Task: estimate the optB88-vdW//rev-vdW-DF2 result for the reaction CCHOH* → CCHO* + H* on Ir(111) (remark: not checked against measurements).
Answer: reaction energy (each species adsorbed separately) 0.21 eV

Task: estimate the transition-state theory on HSE06-D3(BJ)//r2SCAN+rVV10 with a ωB97M-V cluster correction result for the etch step (*O)3SiF + NH3(g) → (*O)2SiF(NH2) + *OH (NH3 breaking the Si-O back bond) on a-SiO2 (4.1 OH/nm²) (fourfold-coordinated Si, initially 1.58 Å from F and 1.60/1.61/1.63 Å from its O neighbors, 1.61 Å bond dissociates, 1.45 nm² simulation cell) (remark: r2SCAN+rVV10 missed its lab check on barriers; a higher saddle may lie on the way; one patch of a glass that a learned potential made; one site of one small amorphous model; the reference surface relaxed to a lower form; the surface is metastable, as it has a lower form).
Answer: log10 of the rate of crossing the barrier in s⁻¹ (from the gas at 1 Torr, per free site, 25 °C) -6.8, log10 of the rate of crossing the barrier in s⁻¹ (from the gas at 1 Torr, per free site, 250 °C) -3.2, log10 of the rate of crossing the barrier in s⁻¹ (from the gas at 1 Torr, per free site, 600 °C) -1.2, log10 of the rate constant of crossing the barrier in s⁻¹ (from the adsorbed state, 25 °C) -6.2, log10 of the rate constant of crossing the barrier in s⁻¹ (from the adsorbed state, 250 °C) 1.5 and log10 of the rate constant of crossing the barrier in s⁻¹ (from the adsorbed state, 600 °C) 5.5

Task: estimate the GGA-PBEsol result for Si at the Σ13(431)[-111] symmetric tilt GB in bcc Mo (0.99 solutes per nm² of boundary) (remark: the same calculation in r2SCAN missed its lab check).
Answer: segregation energy from its most stable site in bulk Mo (negative if bound) (most stable site) -0.70 eV

Task: estimate the r2SCAN+rVV10 result for SiH3(NEt2) adsorbed on bare Si(100), with buckled dimers (p(2×2)) (adsorbed as the whole molecule, 0.85 per square nanometre) (remark: at best metastable, as a reacted form is lower in r2SCAN+rVV10).
Answer: shortest bond from adsorbate N to surface Si 1.96 Å, largest change in Si-N bond length on adsorption 0.168 Å, largest change in C-N bond length on adsorption 0.050 Å and largest change in Si-H bond length on adsorption -0.019 Å

Q: What does LAK on r2SCAN geometries give for an O atom (neighbours Ga at 1.88 Å (which has 4 O), In at 2.12 Å (5 O), In at 2.20 Å (5 O), In at 2.51 Å (5 O); 2.2 Å from the defect) at an O vacancy holding one H (charge +1; as H on metal; the missing O was bonded to 2 In and 1 Ga; nearest metals Ga at 1.8 Å, In at 2.3 Å, In at 2.4 Å, Ga at 3.3 Å and Zn at 3.4 Å) in low-density non-crystalline InGaZnO4 (mass density 4.75 g/cm³) (remark: such values missed their lab check; a learned potential made the glass)?
A: The quadrupole coupling C_Q of ¹⁷O is 2.53 MHz and the field-gradient asymmetry η is 0.33.

Task: estimate the B2GP-PLYP-D3(BJ)//ωB97X-D3(BJ) result for the I⁻ + CF2Cl⁺ ion-pair channel of gas-phase CF2ClI under electron impact (remark: not checked against measurements).
Answer: thermochemical threshold energy at 0 K 7.59 eV

Task: estimate the B3LYP-D4/C-PCM result for the second activated complex formed when an aqueous H2F3⁻ ion cleaves the silicon–germanium bond of the SiGe model compound Si(GeH3)(OH)2-GeH3 (3 further explicit waters, etchant at 1 mol/L, associative path; at this point: 2 H transfers).
Answer: Si-Ge distance (bond to the leaving group) 2.402 Å and magnitude of the imaginary frequency 558 cm-1

Task: estimate the binary-encounter-Bethe (BEB) theory on Hartree-Fock orbitals with an ωB97M-V threshold result for gaseous GeBrI3 (name: bromotriiodogermane) (remark: not checked against measurements).
Answer: total electron-impact ionization cross section at 10 eV 0.0749 Å², total electron-impact ionization cross section at 12 eV 1.60 Å², total electron-impact ionization cross section at 15 eV 5.67 Å², total electron-impact ionization cross section at 20 eV 11.5 Å², total electron-impact ionization cross section at 30 eV 17.9 Å² and total electron-impact ionization cross section at 50 eV 21.6 Å²